Simulation summary

Task: estimate the a collision-limit estimate on r2SCAN-D4//PBE0-D3(BJ) result for the gas-phase reaction HfCp2H2 → HfCp2H + H (remark: not checked against measurements).
Answer: log10 of an upper bound on the high-pressure rate constant in s⁻¹ (200 °C) -16.5, log10 of an upper bound on the high-pressure rate constant in s⁻¹ (300 °C) -10.7 and log10 of an upper bound on the high-pressure rate constant in s⁻¹ (400 °C) -6.6

Task: estimate the a collision-limit estimate on ωB97M-V//PBE0-D3(BJ) result for the gas-phase reaction B(NMe2)(OiPr)2 → B(NMe2)(OiPr) + OiPr (remark: not checked against measurements).
Answer: log10 of an upper bound on the high-pressure rate constant in s⁻¹ (200 °C) -38.7, log10 of an upper bound on the high-pressure rate constant in s⁻¹ (300 °C) -28.2 and log10 of an upper bound on the high-pressure rate constant in s⁻¹ (400 °C) -20.9

Q: What does a collision-limit estimate on ωB97M-V//PBE0-D3(BJ) give for the gas-phase reaction Ta(NEt)Cl3 → Ta(NEt)Cl2 + Cl (remark: not checked against measurements)?
A: The log10 of an upper bound on the high-pressure rate constant in s⁻¹ (200 °C) is -34.7, the log10 of an upper bound on the high-pressure rate constant in s⁻¹ (300 °C) is -25.6 and the log10 of an upper bound on the high-pressure rate constant in s⁻¹ (400 °C) is -19.3.

Q: What does a collision-limit estimate on CCSD(T)//PBE0-D3(BJ) give for the gas-phase reaction SiF3I → SiF3 + I (remark: not checked against measurements)?
A: The log10 of an upper bound on the high-pressure rate constant in s⁻¹ (200 °C) is -19.5, the log10 of an upper bound on the high-pressure rate constant in s⁻¹ (300 °C) is -13.2 and the log10 of an upper bound on the high-pressure rate constant in s⁻¹ (400 °C) is -8.8.

Task: estimate the a collision-limit estimate on PBE0-D3(BJ) result for the gas-phase reaction [Mo(OMe)5]2 → 2 Mo(OMe)5 (remark: not checked against measurements; a ground state's spin is unsure).
Answer: log10 of an upper bound on the high-pressure rate constant in s⁻¹ (200 °C) 10.3 and log10 of an upper bound on the high-pressure rate constant in s⁻¹ (300 °C) 12.3

Task: estimate the a collision-limit estimate on CCSD(T)//PBE0-D3(BJ) result for the gas-phase reaction [LuCl3]2 → 2 LuCl3 (remark: not checked against measurements).
Answer: log10 of an upper bound on the high-pressure rate constant in s⁻¹ (200 °C) -6.5, log10 of an upper bound on the high-pressure rate constant in s⁻¹ (300 °C) -2.1 and log10 of an upper bound on the high-pressure rate constant in s⁻¹ (400 °C) 1.0

Q: What does a collision-limit estimate on ωB97M-V//PBE0-D3(BJ) give for the gas-phase reaction Cr(CO)5(NH3) → Cr(CO)5 + NH3 (remark: not checked against measurements)?
A: The log10 of an upper bound on the high-pressure rate constant in s⁻¹ (200 °C) is 5.4, the log10 of an upper bound on the high-pressure rate constant in s⁻¹ (300 °C) is 7.6 and the log10 of an upper bound on the high-pressure rate constant in s⁻¹ (400 °C) is 9.1.

Q: What does a collision-limit estimate on ωB97M-V//PBE0-D3(BJ) give for the gas-phase reaction Mo(NEt2)5 → Mo(NEt2)4 + NEt2 (remark: not checked against measurements; at the collision or kT/h limit)?
A: The log10 of an upper bound on the high-pressure rate constant in s⁻¹ (200 °C) is 13.0, the log10 of an upper bound on the high-pressure rate constant in s⁻¹ (300 °C) is 13.1 and the log10 of an upper bound on the high-pressure rate constant in s⁻¹ (400 °C) is 13.1.

Task: estimate the a collision-limit estimate on CCSD(T)//PBE0-D3(BJ) result for the gas-phase reaction Mo(SiH3)F5 → MoF5 + SiH3 (remark: not checked against measurements).
Answer: log10 of an upper bound on the high-pressure rate constant in s⁻¹ (200 °C) 7.5, log10 of an upper bound on the high-pressure rate constant in s⁻¹ (300 °C) 9.4 and log10 of an upper bound on the high-pressure rate constant in s⁻¹ (400 °C) 10.8

Q: What does a collision-limit estimate on ωB97M-V//PBE0-D3(BJ) give for the gas-phase reaction V(nPr)4 → V(nPr)3 + nPr (remark: not checked against measurements)?
A: The log10 of an upper bound on the high-pressure rate constant in s⁻¹ (200 °C) is -0.4, the log10 of an upper bound on the high-pressure rate constant in s⁻¹ (300 °C) is 3.2 and the log10 of an upper bound on the high-pressure rate constant in s⁻¹ (400 °C) is 5.7.

Task: estimate the a collision-limit estimate on ωB97M-V//PBE0-D3(BJ) result for the gas-phase reaction P(vinyl)3 → P(vinyl)2 + vinyl (remark: not checked against measurements).
Answer: log10 of an upper bound on the high-pressure rate constant in s⁻¹ (200 °C) -14.9, log10 of an upper bound on the high-pressure rate constant in s⁻¹ (300 °C) -8.9 and log10 of an upper bound on the high-pressure rate constant in s⁻¹ (400 °C) -4.7

Q: What does a collision-limit estimate on CCSD(T)//PBE0-D3(BJ) give for the gas-phase reaction GeMe(OMe)3 → GeMe(OMe)2 + OMe (remark: not checked against measurements)?
A: The log10 of an upper bound on the high-pressure rate constant in s⁻¹ (200 °C) is -24.8, the log10 of an upper bound on the high-pressure rate constant in s⁻¹ (300 °C) is -17.1 and the log10 of an upper bound on the high-pressure rate constant in s⁻¹ (400 °C) is -11.7.

Q: What does a collision-limit estimate on ωB97M(2)//PBE0-D3(BJ) give for the gas-phase reaction MgPh2 → MgPh + Ph (remark: not checked against measurements)?
A: The log10 of an upper bound on the high-pressure rate constant in s⁻¹ (200 °C) is -14.7, the log10 of an upper bound on the high-pressure rate constant in s⁻¹ (300 °C) is -8.8 and the log10 of an upper bound on the high-pressure rate constant in s⁻¹ (400 °C) is -4.7.

Q: What does a collision-limit estimate on CCSD(T)//PBE0-D3(BJ) give for the gas-phase reaction InMe2(CF3) → InMe(CF3) + Me (remark: not checked against measurements)?
A: The log10 of an upper bound on the high-pressure rate constant in s⁻¹ (200 °C) is -12.1, the log10 of an upper bound on the high-pressure rate constant in s⁻¹ (300 °C) is -6.9 and the log10 of an upper bound on the high-pressure rate constant in s⁻¹ (400 °C) is -3.3.

Q: What does a collision-limit estimate on r2SCAN-D4//PBE0-D3(BJ) give for the gas-phase reaction SiCl3(dmp) → SiCl3 + dmp (dmp: 3-dimethylaminopropyl) (remark: not checked against measurements)?
A: The log10 of an upper bound on the high-pressure rate constant in s⁻¹ (200 °C) is -17.5, the log10 of an upper bound on the high-pressure rate constant in s⁻¹ (300 °C) is -10.7 and the log10 of an upper bound on the high-pressure rate constant in s⁻¹ (400 °C) is -6.0.

Q: What does a collision-limit estimate on r2SCAN-D4//PBE0-D3(BJ) give for the gas-phase reaction Cu(hfac)(py) → Cu(hfac) + pyridine (hfac: hexafluoroacetylacetonato, py: pyridine) (remark: not checked against measurements)?
A: The log10 of an upper bound on the high-pressure rate constant in s⁻¹ (200 °C) is -0.6, the log10 of an upper bound on the high-pressure rate constant in s⁻¹ (300 °C) is 2.8 and the log10 of an upper bound on the high-pressure rate constant in s⁻¹ (400 °C) is 5.1.

Task: estimate the a collision-limit estimate on PBE0-D3(BJ) result for the gas-phase reaction GaCl2(Me-amd) → GaCl2 + Me-amd (Me-amd: N,N'-dimethylacetamidinato) (remark: not checked against measurements).
Answer: log10 of an upper bound on the high-pressure rate constant in s⁻¹ (200 °C) -23.5, log10 of an upper bound on the high-pressure rate constant in s⁻¹ (300 °C) -16.0 and log10 of an upper bound on the high-pressure rate constant in s⁻¹ (400 °C) -10.7

Task: estimate the a collision-limit estimate on r2SCAN-D4//PBE0-D3(BJ) result for the gas-phase reaction [Zr(SH)4]2 → 2 Zr(SH)4 (remark: not checked against measurements).
Answer: log10 of an upper bound on the high-pressure rate constant in s⁻¹ (200 °C) 7.2, log10 of an upper bound on the high-pressure rate constant in s⁻¹ (300 °C) 9.5 and log10 of an upper bound on the high-pressure rate constant in s⁻¹ (400 °C) 11.1

Q: What does a collision-limit estimate on ωB97M(2)//PBE0-D3(BJ) give for the gas-phase reaction GaBr3 → GaBr2 + Br (remark: not checked against measurements)?
A: The log10 of an upper bound on the high-pressure rate constant in s⁻¹ (200 °C) is -20.5, the log10 of an upper bound on the high-pressure rate constant in s⁻¹ (300 °C) is -13.9 and the log10 of an upper bound on the high-pressure rate constant in s⁻¹ (400 °C) is -9.3.

Q: What does a collision-limit estimate on r2SCAN-D4//PBE0-D3(BJ) give for the gas-phase reaction TeCl(NH2) → TeCl + NH2 (remark: not checked against measurements; spin-orbit coupling is treated only roughly)?
A: The log10 of an upper bound on the high-pressure rate constant in s⁻¹ (200 °C) is -7.2, the log10 of an upper bound on the high-pressure rate constant in s⁻¹ (300 °C) is -2.9 and the log10 of an upper bound on the high-pressure rate constant in s⁻¹ (400 °C) is 0.1.

Task: estimate the a collision-limit estimate on CCSD(T)//PBE0-D3(BJ) result for the gas-phase reaction GeMe3(iBu) → GeMe3 + iBu (remark: not checked against measurements).
Answer: log10 of an upper bound on the high-pressure rate constant in s⁻¹ (200 °C) -16.4, log10 of an upper bound on the high-pressure rate constant in s⁻¹ (300 °C) -10.1 and log10 of an upper bound on the high-pressure rate constant in s⁻¹ (400 °C) -5.6

Q: What does a collision-limit estimate on r2SCAN-D4//PBE0-D3(BJ) give for the gas-phase reaction BMe2(vinyl) → BMe2 + vinyl (remark: not checked against measurements)?
A: The log10 of an upper bound on the high-pressure rate constant in s⁻¹ (200 °C) is -29.1, the log10 of an upper bound on the high-pressure rate constant in s⁻¹ (300 °C) is -20.5 and the log10 of an upper bound on the high-pressure rate constant in s⁻¹ (400 °C) is -14.6.

Q: What does a collision-limit estimate on CCSD(T)//PBE0-D3(BJ) give for the gas-phase reaction NHCl2 → NHCl + Cl (remark: not checked against measurements)?
A: The log10 of an upper bound on the high-pressure rate constant in s⁻¹ (200 °C) is -4.6, the log10 of an upper bound on the high-pressure rate constant in s⁻¹ (300 °C) is -0.8 and the log10 of an upper bound on the high-pressure rate constant in s⁻¹ (400 °C) is 1.8.

Task: estimate the a collision-limit estimate on ωB97M-V//PBE0-D3(BJ) result for the gas-phase reaction [Pb(OEt)2]2 → 2 Pb(OEt)2 (remark: not checked against measurements).
Answer: log10 of an upper bound on the high-pressure rate constant in s⁻¹ (200 °C) -0.1, log10 of an upper bound on the high-pressure rate constant in s⁻¹ (300 °C) 3.4 and log10 of an upper bound on the high-pressure rate constant in s⁻¹ (400 °C) 5.8

Q: What does a collision-limit estimate on CCSD(T)//PBE0-D3(BJ) give for the gas-phase reaction [TaF5]2 → 2 TaF5 (remark: not checked against measurements)?
A: The log10 of an upper bound on the high-pressure rate constant in s⁻¹ (200 °C) is 5.7, the log10 of an upper bound on the high-pressure rate constant in s⁻¹ (300 °C) is 7.9 and the log10 of an upper bound on the high-pressure rate constant in s⁻¹ (400 °C) is 9.5.

Task: estimate the a collision-limit estimate on r2SCAN-D4//PBE0-D3(BJ) result for the gas-phase reaction [La(NHMe)3]2 → 2 La(NHMe)3 (remark: not checked against measurements).
Answer: log10 of an upper bound on the high-pressure rate constant in s⁻¹ (200 °C) -2.6, log10 of an upper bound on the high-pressure rate constant in s⁻¹ (300 °C) 1.1 and log10 of an upper bound on the high-pressure rate constant in s⁻¹ (400 °C) 3.6

Task: estimate the a collision-limit estimate on CCSD(T)//PBE0-D3(BJ) result for the gas-phase reaction Al(CF3)3 → Al(CF3)2 + CF3 (remark: not checked against measurements).
Answer: log10 of an upper bound on the high-pressure rate constant in s⁻¹ (200 °C) -14.9, log10 of an upper bound on the high-pressure rate constant in s⁻¹ (300 °C) -8.9 and log10 of an upper bound on the high-pressure rate constant in s⁻¹ (400 °C) -4.6

Task: estimate the a collision-limit estimate on ωB97M-V//PBE0-D3(BJ) result for the gas-phase reaction MoCp(allyl)(CO)2 → Mo(allyl)(CO)2 + Cp (remark: not checked against measurements; a ground state's spin is unsure).
Answer: log10 of an upper bound on the high-pressure rate constant in s⁻¹ (200 °C) -31.2, log10 of an upper bound on the high-pressure rate constant in s⁻¹ (300 °C) -22.0 and log10 of an upper bound on the high-pressure rate constant in s⁻¹ (400 °C) -15.6

Task: estimate the a collision-limit estimate on r2SCAN-D4//PBE0-D3(BJ) result for the gas-phase reaction SnHCl3 → SnCl3 + H (remark: not checked against measurements).
Answer: log10 of an upper bound on the high-pressure rate constant in s⁻¹ (200 °C) -13.7, log10 of an upper bound on the high-pressure rate constant in s⁻¹ (300 °C) -8.4 and log10 of an upper bound on the high-pressure rate constant in s⁻¹ (400 °C) -4.6

Q: What does a collision-limit estimate on ωB97M-V//PBE0-D3(BJ) give for the gas-phase reaction Os(CO)4 → Os(CO)3 + CO (remark: not checked against measurements)?
A: The log10 of an upper bound on the high-pressure rate constant in s⁻¹ (200 °C) is -2.3, the log10 of an upper bound on the high-pressure rate constant in s⁻¹ (300 °C) is 1.4 and the log10 of an upper bound on the high-pressure rate constant in s⁻¹ (400 °C) is 3.9.

Task: estimate the a collision-limit estimate on PBE0-D3(BJ) result for the gas-phase reaction TiCp2(OEt)2 → TiCp2(OEt) + OEt (remark: not checked against measurements).
Answer: log10 of an upper bound on the high-pressure rate constant in s⁻¹ (200 °C) -7.4, log10 of an upper bound on the high-pressure rate constant in s⁻¹ (300 °C) -2.4 and log10 of an upper bound on the high-pressure rate constant in s⁻¹ (400 °C) 1.0

Q: What does a collision-limit estimate on ωB97M(2)//PBE0-D3(BJ) give for the gas-phase reaction [YCl3]2 → 2 YCl3 (remark: not checked against measurements)?
A: The log10 of an upper bound on the high-pressure rate constant in s⁻¹ (200 °C) is -5.3, the log10 of an upper bound on the high-pressure rate constant in s⁻¹ (300 °C) is -1.2 and the log10 of an upper bound on the high-pressure rate constant in s⁻¹ (400 °C) is 1.8.